Computed values

| formula | space group | case | functional | theoretical energy band gap [eV] |
|---|---|---|---|---|
| BiLuRb2S4 | P2/m | at a pressure of 4 GPa | DFT (PBEsol) | 2.06 |
| Na2H2SSe | Pm | - | rMGGAC | 4.18 |